Computed values

Al2 Mo1 Sc1 (No. 71) | r²SCAN | modulus of rigidity (G) 73.5 GPa | E-modulus 185 GPa | Poisson's ratio σ 0.26 | D_calc 4.86 g/cm3 | bulk modulus under hydrostatic loading 129 GPa | AU 1.3
Ge1 S2 Sc4 Se1 (No. 10) | r²SCAN | modulus of rigidity (G) 61.4 GPa | E-modulus 151 GPa | Poisson's ratio σ 0.23 | D_calc 4.27 g/cm3 | bulk modulus under hydrostatic loading 91.3 GPa | AU 0.45